Compound; Symmetry; Method; Remark; Magnetic moment [μB/atom]
Mn2Fe3Pt2Ni3; P4/mmm; WC; doubtful; 0.5